First-principles data

We ran r2SCAN on InAl2N3 in #186 (remark: without LO-TO splitting) and found that its highest phonon wavenumber at q = 0 (without LO–TO splitting) is 860 cm^-1. We ran PBEsol on MgHgBi in F-43m (remark: without LO-TO splitting) and found that its highest phonon wavenumber at q = 0 (without LO–TO splitting) is 133 cm^-1.